| formula | system | method | remark | result |
|---|---|---|---|---|
| α-cristobalite SiO2(101) with 4.9 single silanols per nm² | reaction O-Zr(NEtMe)2(OH)* + H2O → O-Zr(NEtMe)(OH)2* + HNEtMe (co-reactant's ligand exchange; following O-H* + Zr(NEtMe)4 → O-Zr(NEtMe)3* + HNEtMe and then O-Zr(NEtMe)3* + H2O → O-Zr(NEtMe)2(OH)* + HNEtMe; the grafted Zr is bonded to one O and one OH of the surface), 1.63 nm² cell | r²SCAN+rVV10 | charges from the smooth valence density | net Bader charge of the reacting Zr at the TS 2.55 e; net Bader charge of the reacting N at the TS -1.27 e |
| clean (-111)-oriented slab of monoclinic ZrO2 | ligand transfer O* + COF2 → O-COF* + F*, which hands F to a top Zr atom (originally bonded to 6 O), 1.33 nm² cell | r²SCAN+rVV10 | the saddle covers only a later part of the step | Bader charge on the reacting Zr atom in the transition state 2.69 e; Bader charge on the reacting O atom in the transition state -1.29 e; Bader charge on the reacting C atom in the transition state 2.37 e; Bader charge on the reacting F atom in the transition state -0.65 e |